DFT results

FeRuAu2O8 (space group I-4) was studied in DFT-PBEsol, where its formation energy per atom equals -0.37 eV/atom.

Ta8V3CrIr4 (space group Pm-3m) was studied in DFT-PBEsol, where its formation energy per atom equals -0.35 eV/atom.